DFT results

| Crystal | Case | Method | Remark | Reaction barrier referenced to the separately adsorbed reactants [eV] |
|---|---|---|---|---|
| reaction Ir(CH2CHCHCH2)(Cp)* + O* → Ir(Cp)* + CH2CHCHCH2O* on Ir(211) precovered with 7.7 O per nm² | supercell area of 1.82 nm² | optB88-vdW//rev-vdW-DF2 | the same calculation in rev-vdW-DF2 missed its lab check on clean surfaces' barriers; the barrier may be too high, as the path starts above the reactants' lowest state; the barrier may be too low, as DFT didn't follow the whole path; DFT didn't follow the whole path | 1.75 |